Computed values

1. ZrW2Cr3N6 [P312]: LDA calculated VBM–CBM gap 0.0 eV
2. TiGeN2O (010) [Cc], 12.0 Å film: r²SCAN calculated VBM–CBM gap 2.3 eV
3. Y2Sb [I4/mmm]: r2SCAN+D3(BJ)-ATM+SOC calculated VBM–CBM gap 0.0 eV
4. Cs2BaI4 (010) [C2/m], 12.7 Å film: HISS calculated VBM–CBM gap 4.5 eV
5. MgBi2F12 [P-1], sheet, 2 layers: HSE12s calculated VBM–CBM gap 5.4 eV
6. cadmium polonide (110) [F-43m], 7.1 Å film: HSE calculated VBM–CBM gap 1.5 eV
7. HfO2 [P42/nmc], (101) surface, 14.6 Å film: HSE calculated VBM–CBM gap 5.9 eV [experiment: bulk HfO2 (phase not stated): band gap = 5.8 eV]
8. Zn2HfO4 [C2/m]: HSE calculated VBM–CBM gap 4.6 eV
9. Bi3SbGe2O10 [P1]: GGA-PBEsol calculated VBM–CBM gap 2.2 eV
10. MgCu4P2 (001) [P42/mnm], 5.6 Å film: HSEsol calculated VBM–CBM gap 0.0 eV
11. LaAu2, (110)-oriented slab, about 8 Å thick: HSE calculated VBM–CBM gap 0.0 eV
12. TlO3Cl [R3m]: HSE (remark: doubtful: it relaxed to a cell whose proportions differ from the given one's by over 8%) calculated VBM–CBM gap 5.6 eV
13. TiRh2 [Pnma], (001) surface, 15.6 Å film: HSE calculated VBM–CBM gap 0.0 eV
14. Zr4InSiC2 (11-20) [P-6m2], 5.0 Å film: HSE calculated VBM–CBM gap 0.0 eV
15. Pd4Ag3, (101)-oriented slab, about 8 Å thick ({771} on the underlying cubic axes), with Au for the outermost Ag: r²SCAN calculated VBM–CBM gap 0.0 eV
16. WMoS3Se [Cm], sheet, 5 layers: EV93 calculated VBM–CBM gap 0.0 eV
17. cadmium diiodide [C2/m]: HSE06+D3 calculated VBM–CBM gap 3.3 eV [experiment: CdI2 (phase not stated): band gap = 3.5 eV]
18. AgCu [R-3m]: GGA-PBEsol calculated VBM–CBM gap 0.0 eV
19. Mg4SiGeO8 [Pmc21]: HSE calculated VBM–CBM gap 6.0 eV
20. TiMnAl2 [P4/mmm]: HSE calculated VBM–CBM gap 0.0 eV
21. ZrCuSn (11-20) [P-6m2], 4.4 Å film: HISS calculated VBM–CBM gap 0.0 eV
22. ZrGe3 (001) [Cmcm], 11.5 Å film: GGA-PBEsol calculated VBM–CBM gap 0.0 eV
23. Cu2ZrS3 [P21/m], sheet, 3 layers: HSE06+D3 calculated VBM–CBM gap 1.5 eV
24. BaGeAs2 [I-42d]: HSE calculated VBM–CBM gap 0.6 eV